Computed values

Formula, System, Functional, Remark, Result
adsorbed Mo(C6H6)2 on silicon-terminated MoSi2(10-11) (hexagonal polymorph), -, detailed balance with unit sticking on rev-vdW-DF2, this method missed its lab check on binding energies, base-10 logarithm of the desorption rate constant in s⁻¹ at 200 °C 4.3; base-10 logarithm of the desorption rate constant in s⁻¹ at 300 °C 6.3; base-10 logarithm of the desorption rate constant in s⁻¹ at 400 °C 7.7
reaction Ru(dmbd)* + O* → Ru(CH3C(CH)C(CH2)CH3)* + OH* on Ru(10-11), "dmbd: 2,3-dimethylbutadiene", rev-vdW-DF2, this method puts whole depositions too far uphill, "reaction energy E_rxn, non-interacting separate adsorbates 0.22 eV"
gas-phase ion-pair formation e⁻ + SiMe(SiH3) → SiMe⁺ + SiH3⁻ + e⁻, -, ωB97M-V//ωB97X-D3(BJ), not checked against measurements, thermodynamic threshold (T = 0 K) 7.97 eV
sinoite (disilicon dinitride oxide), "silicon vacancy defect paired with an oxygen antisite on the nitrogen site, charge -1", r2SCAN meta-GGA, -, "Bader charge of one Si atom 1.2 Å from the defect center 3.13 e; Bader charge of one O atom 1.6 Å from the defect center -1.61 e; partial charge q from Bader analysis of one N atom 1.8 Å away from the defect center, the lower in signed value of 2 types there -2.27 e; Bader charge on a single N atom at 1.8 Å from the defect centre, the higher of 2 distinct values there -1.47 e; Bader charge of one O atom 2.5 Å from the defect center -1.62 e; Bader charge of one N atom 2.7 Å from the defect center -2.26 e"